TASK run on indium on the hafnium site near the interface of a-HfO2 on a-InGa3Zn2O8, 1.8 Å into the amorphous HfO2 from interface 1, at a site bonded to 6 O (remark: one site in one model; one charge is only metastable; the same calculation in HSE06 missed its lab check) finished: (0/-1) charge transition level above the VBM of amorphous InGa3Zn2O8 = 0.19 eV